Simulation summary

- gaseous Si(OMe)3(OCH2CF3), name: trimethoxy(2,2,2-trifluoroethoxy)silane: ωB97M-V//ωB97X-D3(BJ) O 2p weight in the hole orbital created by vertical ionization 76 %, H 1s weight in the hole orbital created by vertical ionization 14 %, C 2p weight in the hole orbital created by vertical ionization 7 %, rms radius of the hole orbital for vertical ionization 2.1 Å